Compound & Symmetry & Case & Functional & Result \\
\hline
Bi1 Ni2 S1 & Pmma & - & rev-vdW-DF2 & calculated VBM–CBM gap 0.0 eV \\
monoclinic lanthanum orthoniobate & - & ruthenium replacing niobium (RuNb), doped with 12.5% ruthenium & PBEsol & net magnetic moment of the simulation cell (spin only) 1 Bohr magnetons; highest spin moment of any atom 0.503 Bohr magnetons \\